Crystal; System; Functional; Remark; Energy relative to AbbA BccB stacking at 2 V/nm [meV per unit cell]
intermediate state of parallel-stacked bilayer InSe midway between the AbbA BccB and AbbA CaaC configurations; sites labeled bottom to top, uppercase for anions, external vertical electric field D/ε0, upward taken as positive, frozen geometry; r²SCAN+rVV10; not checked against measurements; 18.75